Simulation summary

With HSE06 on r2SCAN geometries, we obtain for an In atom (bonded to 5 O and 1 H; to 6 O without the defect; 2.14 Å from the defect) at an O vacancy holding one H (charge +1; as H on metal; the missing O was bonded to 3 In; nearest metals In at 1.9 Å, In at 2.3 Å, In at 2.4 Å, In at 3.4 Å and In at 4.0 Å) in amorphous In$_2$O$_3$ (remark: such values missed their lab check, which had only other elements; a learned potential made the glass) a QCC C_Q for In-115 of -357 MHz.
With HSE06 on r2SCAN geometries, we obtain for an In atom (with a share of the trapped electrons; neighbours O at 2.08, 2.16, 2.27 and 2.30 Å; nearest metal Ga at 2.85 Å; 1.77 Å from the defect) at an O vacancy (charge 0; the missing O was bonded to 1 In, 1 Ga and 2 Zn; nearest metals Ga at 1.7 Å, In at 1.8 Å, Zn at 1.9 Å, Zn at 2.8 Å and Zn at 2.9 Å) in In-Ga-Zn oxide (amorphous, 5:1:6 metal atomic ratio) (remark: such values missed their lab check, which had only other elements; a learned potential made the glass) a QCC C_Q for In-115 of -187 MHz and a quadrupole asymmetry parameter η of 0.67.
With r2SCAN with semicore states, we obtain for an In atom (bonded to 6 O at 2.15 to 2.28 Å) in In-Ga-Zn oxide (amorphous, 3:1:2 metal atomic ratio) (sample 4, generated by quenching, no defect introduced) (remark: such values missed their lab check, which had only other elements; a learned potential made the glass) a QCC C_Q for In-115 of 190 MHz.
Calculations on an In atom (with a share of the trapped electrons; neighbours O at 2.14, 2.20, 2.23 and 2.23 Å; nearest metal Zn at 2.58 Å; 1.97 Å from the defect) at an O vacancy holding one H (charge -1; as H on metal; the missing O was bonded to 1 In, 1 Ga and 1 Zn; nearest metals Zn at 1.6 Å, In at 2.0 Å, Ga at 2.5 Å, Zn at 3.1 Å and Zn at 3.5 Å) in amorphous InGaZnO4 (cooled at 270 K/ps) with r²SCAN (remark: such values missed their lab check, which had only other elements; a learned potential made the glass; it may ionize in a larger cell; metals trap two of the electrons, and in HSE06 such forms are almost never as stable as charge +1; includes a lasting rearrangement of the glass) yield a QCC C_Q for In-115 of 365 MHz and a quadrupole asymmetry parameter η of 0.61.
With LAK on r2SCAN geometries, we obtain for an In atom (bonded to 6 O at 2.13 to 2.34 Å) in amorphous InZnO_x (In/Zn = 5/1) (sample 2, generated by quenching, no defect introduced) (remark: such values missed their lab check, which had only other elements; a learned potential made the glass) a QCC C_Q for In-115 of -98 MHz.
Calculations on an In atom (bonded to 6 O at 2.11 to 2.34 Å) in In-Ga-Zn oxide (amorphous, 5:1:3 metal atomic ratio) (sample 4, generated by quenching, no defect introduced) with HSE06 on r2SCAN geometries (remark: such values missed their lab check, which had only other elements; a learned potential made the glass) yield a QCC C_Q for In-115 of -190 MHz.
Calculations on an In atom (with a share of the trapped electrons; neighbours O at 2.14, 2.15 and 2.26 Å; nearest metal Zn at 2.53 Å; 2.33 Å from the defect) at an O vacancy holding one H (charge -1; as H on metal; the missing O was bonded to 1 In, 1 Ga and 2 Zn; nearest metals Zn at 2.1 Å, In at 2.3 Å, Zn at 2.3 Å, Ga at 2.5 Å and Ga at 3.4 Å) in In-Ga-Zn oxide (amorphous, 1:1:2 metal atomic ratio) with LAK on r2SCAN geometries (remark: such values missed their lab check, which had only other elements; a learned potential made the glass; metals trap two of the electrons, and in HSE06 such forms are almost never as stable as charge +1; includes a lasting rearrangement of the glass) yield a QCC C_Q for In-115 of -335 MHz and a quadrupole asymmetry parameter η of 0.41.
With r²SCAN, we obtain for an In atom (bonded to 6 O; 3.12 Å from the defect) at interstitial H (charge -1; as H on metal; nearest metals Zn at 1.7 Å, Zn at 1.8 Å, In at 2.8 Å, Zn at 2.9 Å and Zn at 3.1 Å) in amorphous InZnO_x (In/Zn = 1/1) (remark: such values missed their lab check, which had only other elements; a learned potential made the glass; usually not the lowest form at this charge) a QCC C_Q for In-115 of 226 MHz and a quadrupole asymmetry parameter η of 0.76.